First-principles data

With r2SCAN, we obtain for Ti2V2NiZn [I-4m2, no. 119] (remark: doubtful: the cell and its end members may not have kept one structure) a mixing energy relative to Ti4NiZn and V4NiZn in the P4/mmm structure of 88.19 meV/atom.